[HSE06 hybrid DFT] InSbV2O8 (P2), on the lattice of BiSbV2O8: average nearest-neighbor distance = 1.743 Å, average nearest-neighbor distance at the 4-coordinate In site = 2.051 Å
[r2SCAN meta-GGA] Zn₄Pt₃Rh (P4/mmm), +3% shear deformation between [100] and [001]: average nearest-neighbor distance = 2.577 Å, minimum distance from Zn to its nearest neighbors = 2.569 Å, distance from Zn to its farthest first-shell neighbor = 3.086 Å